Task: estimate the HSE06 result for O vacancy with added H near the amorphous HfO2/amorphous SiO2 interface (at a depth of 0.8 Å in amorphous SiO2 from interface 1) (remark: one site in one model; a nearby site is lower; a lower state of another sort isn't counted; includes a wider rearrangement of the stack; an unsure charge correction; not checked against measurements).
Answer: H binding energy relative to interstitial H 4.0 Å into a-SiO2, positive if bound, EF at the CBM of a-HfO2 0.14 eV

Task: estimate the HSE06 result for O vacancy with added H near the amorphous ZrO2/amorphous SiO2 interface (at a depth of 0.3 Å in amorphous ZrO2 from interface 1) (remark: one site in one model; a lower structure may be missing; the passivant doesn't stay bonded at the defect; includes a wider rearrangement of the stack; not checked against measurements).
Answer: binding energy of H relative to interstitial H at 4.0 Å into the amorphous SiO2, positive for bound, EF at the a-ZrO2 VBM 0.84 eV